Compound & System & Method & Remark & Result \\
\hline
free-standing graphene with a trivacancy & supercell containing 69 atoms, periodic in-plane & r2SCAN+rVV10 & - & work function 4.80 eV \\
acid hydrolysis of the Si–N bond of SiF₂-NH in the SiF₂NH(SiH₂NH)₂ ring (silicon nitride cluster model) with H₃O⁺ in aqueous solution & 3 added explicit waters, c(etchant) = 1 mol/L, along the associative path & ωB97M-V/C-PCM//B3LYP-D4 & this method missed its lab check; the change with temperature is unreliable; ωB97M-V's Si-N barriers are far below those from measured etch rates & per-bond log10 TST rate (rate in s⁻¹) for 1 M etchant at T = 80 °C 2.0; per-bond log10 TST rate (rate in s⁻¹) for 1 M etchant at T = 160 °C 1.9 \\